According to r2SCAN, ScRuAl (space group Cmcm) has a calculated density of 5.77 g/cm^3, a formation energy with respect to competing phases of 51 meV atom⁻¹, an E_coh per atom of 5.28 eV atom⁻¹ and an electronic DOS g(EF) of 0.70 per eV per atom.